With RPBE at r2SCAN's lattice, we obtain for a vanadium substitutional on silicon paired with an interstitial hydrogen atom in 4H-SiC (4H polytype, charge 0, Cs symmetry, local vibrational mode: the 2nd highest of 3, a bend or wag of H across its bond to C) a harmonic wavenumber of 1358 cm-1.
With transition-state theory on RPBE//r2SCAN+rVV10, we obtain for the etch step (*NH)(*O)2SiF + HCl(g) → (*O)2SiClF···*NH2 (HCl adding across the Si-N back bond; NH in place of one of the site's O neighbours) on α-cristobalite SiO2(101) with 4.9 ≡Si-OH per nm² (one OH per surface Si bearing it) (cell area 1.63 nm²) (remark: r2SCAN+rVV10 missed its lab check on barriers) a log10 of the rate of crossing the barrier in s⁻¹ (from the gas at 1 Torr, per free site, 25 °C) of -12.3, a log10 of the rate of crossing the barrier in s⁻¹ (from the gas at 1 Torr, per free site, 250 °C) of -6.1 and a log10 of the rate of crossing the barrier in s⁻¹ (from the gas at 1 Torr, per free site, 600 °C) of -2.7.
With r2SCAN+rVV10, we obtain for dysprosium-doped HfO2 in the polar Pca2_1 phase, Dy on 6.25% of cation sites with compensating V_O on 1.56% of O sites (no applied stress, one SQS realization with cell contents Hf30Dy2O63) a volume per cation site of 33.50 Å³ and a mean polar displacement of the anions from their fluorite sites of 0.274 Å.
Calculations on Al-substituted m-phase HfO2 (P21/c) with an Al cation fraction of 6.25% and a compensating O-vacancy fraction of 1.56% (ε_xx = ε_yy = -3% referred to the polar phase's (001) plane, this phase's own lowest-energy orientation, one SQS realization, Hf30Al2O63) with r2SCAN+rVV10 (remark: not checked against measurements) yield an energy relative to the polar Pca21 film of -37.0 meV per formula unit.
Calculations on Pt5Al3 (Pbam, no. 55) (DFT-r2SCAN optimised structure, c_0 < a_0 < b_0) with LAK yield a ballistic conductance per area (across the (111) plane) of 0.350 ×10¹⁵ S/m².
Calculations on an F atom (bonded to Si of the surface; F-surface Si 1.65 Å) of reacted XeF2 (split into Xe (with no bond to the surface) and 2 × F (on Si)) on amorphous Si3N4 surface with 4.3 NH2 and 4.3 NH groups per nm² (adsorbed at an areal density of 0.86/nm²) with r2SCAN on r2SCAN+rVV10 geometries (remark: one small patch, and a learned potential made the glass; the surface is metastable, as it has a lower form; other products may be lower) yield a Bader charge of F (ground state) of -0.87 e, a Bader charge of F (with the core hole, counting its charge) of -0.06 e and an adsorbate's gain of Bader electrons with the core hole (which overstates the charge transfer) of 0.18.
Calculations on the reaction MoO2Cl2 → MoO2Cl* + Cl* at a full inhibitor layer of aniline (bound by aniline + OH* → C6H6N* + H2O; 4.3 per nm²) on amorphous InGaZnO4 with 6.9 OH per nm² (1.16 nm² cell) with rev-vdW-DF2//r2SCAN+rVV10 (remark: not checked against measurements; an unconfirmed saddle; one patch of a glass that a learned potential made; the slab has a lower form) yield a transition-state energy (relative to the separated reactants) of 0.22 eV and an activation barrier (from the adsorbed state) of 0.72 eV.
With transition-state theory on optB88-vdW//r2SCAN+rVV10, we obtain for dicarbonyl(cyclopentadienyl)cobalt adsorbed on a full inhibitor layer of butanethiol (bound by BuSH → C4H9S* + ½ H2; 5.7 per nm²) on bare Ru(0001) (1.57 nm² cell, gas at 10 Pa) (remark: not checked against measurements; with estimated vibrations) a log10 of the equilibrium fractional coverage by the intact molecule, ignoring reactions (250 °C) of -9.0.
With RPBE//r2SCAN+rVV10, we obtain for the reaction Mg* + 2 Cl* + 2 CH4(g) → Mg vacancy + Mg(CH3)2(g) + 2 HCl(g) at a top Mg atom (originally bonded to 5 Cl) on MgCl2(10-14) surface (cell area 1.56 nm²) (remark: r2SCAN+rVV10 missed its lab check on which materials etch) an overall reaction energy per atom removed of 6.37 eV.
With rev-vdW-DF2, we obtain for HCl on Rh(111) with 6.0 preadsorbed I atoms per nm² (A = 1.01 nm²) a net Bader charge on the adsorbate of -0.10 e, a work function change on adsorption of 0.20 eV and a highest harmonic wavenumber of the adsorbate of 2160 cm-1.
With r2SCAN-D4//ωB97X-D3(BJ), we obtain for the gas-phase dissociation Ni(NH2) → Ni + NH2 (remark: not checked against measurements; the double hybrid and the other functionals disagree; an electronic state is unsure) a bond dissociation energy at 0 K of 2.80 eV.
Calculations on Cs5Cd2Tl11 (Amm2, no. 38) (structure optimized with r2SCAN, axes chosen so that b > c > a) with HSE06 + Boltzmann transport with a constant relaxation time (remark: the same calculation in r2SCAN missed its lab check on Hall coefficients for a constant mean free path; so anisotropic that a polycrystal's value can lie far from the mean) yield an ordinary weak-field Hall coefficient at 295 K (negative if electron-like) (field along a) of 149 ×10⁻¹⁰ m³/C, an ordinary weak-field Hall coefficient at 295 K (negative if electron-like) (field along b) of 34.3 ×10⁻¹⁰ m³/C, an ordinary weak-field Hall coefficient at 295 K (negative if electron-like) (field along c) of 31.6 ×10⁻¹⁰ m³/C and an ordinary weak-field Hall coefficient at 295 K (negative if electron-like) (averaged over directions) of 71.8 ×10⁻¹⁰ m³/C.
Calculations on polar orthorhombic (space group No. 29) Hf0.5Zr0.5O2 with Al on 6.25% of cation sites, compensating V_O on 1.56% and uncompensated V_O on 1.56% of O sites (0 GPa, one Hf15Zr15Al2O62 quasirandom supercell, spatially uniform +P to −P switching, cross-plane oxygen motion through Pbcm) with HSE06 on r2SCAN+rVV10 geometries yield a calculated band gap (at the transition state) of 1.91 eV.
Calculations on a C atom (bonded to 2 H and 2 C; one of 2 alike) of intact adsorbed BuSH on clean Mo(110) (adsorbed at an areal density of 0.89/nm²) with r2SCAN ΔSCF on r2SCAN+rVV10 geometries (remark: not checked against measurements; at best metastable, as a reacted form is lower; the hole is probably overscreened in this small cell; a charge-transfer final state, so the main line may lie higher) yield a core-level C 1s binding-energy shift (relative to C bonded to 2 H and 2 C in gaseous BuSH, 1.52 and 1.53 Å from its heavy neighbours, after adding the adsorbate-free surface's work function) of -0.88 eV and a final-state (screening) part of the C 1s shift (relative to C bonded to 2 H and 2 C in gaseous BuSH, 1.52 and 1.53 Å from its heavy neighbours, after adding the adsorbate-free surface's work function) of -1.72 eV.
With LAK on r2SCAN geometries, we obtain for an O atom (bonded to 4 In; 2.58 Å from the defect) at interstitial H (charge -1; as a hydroxyl; nearest metals In at 2.5 Å, In at 2.7 Å, In at 2.7 Å, In at 2.7 Å and In at 2.8 Å) in indium gallium oxide (amorphous, 3 In per 1 Ga) (remark: such values missed their lab check; a learned potential made the glass; it may ionize in a larger cell; metals trap two of the electrons, and in HSE06 such forms are almost never as stable as charge +1) a quadrupole coupling C_Q of ¹⁷O of 2.89 MHz.
With r2SCAN+rVV10 with HSE06 band edges, we obtain for interstitial As in zinc-blende GaSb (F-43m) (in the growth that favours it most, with chemical potentials relative to the elements of -0.46 eV for As) (remark: an unsure finite-size correction; a lower state may be missing; not checked against measurements) a formation energy with Fermi level at valence band top (charge +1) of 2.80 eV, a formation energy with Fermi level at valence band top (charge -1) of 3.83 eV, a formation energy with Fermi level at valence band top (charge -2) of 5.36 eV, a formation energy with Fermi level at valence band top (charge -3) of 6.41 eV and a formation energy with Fermi level in mid gap of 3.24 eV.